First-principles data

r2SCAN on r2SCAN+rVV10 geometries predicts that a surface Al atom (bonded to 5 O, and to F of the adsorbate; 2.1 Å below the adsorbate-free surface's top heavy atom) beside intact adsorbed CH2F2 on amorphous Al2O3 surface at a coverage of 7.2 OH per nm² (adsorption density 0.90 nm⁻²) (remark: one small patch, and a learned potential made the glass; the surface is metastable, as it has a lower form) has a Bader charge of Al (ground state) of 2.52 e and a Bader charge of Al (with the core hole, counting its charge) of 2.97 e.